Within DFT-r2SCAN, Ir (fcc) sigma-9 (221)[1$\bar{1}$0] symmetric tilt boundary containing Al (one Ir atom replaced by solute per 0.89 nm² of GB, 0.6 Å from the boundary plane) (remark: this method missed its lab check) is found to have a segregation energy from a substitutional site in bulk Ir (negative if bound) of 0.21 eV.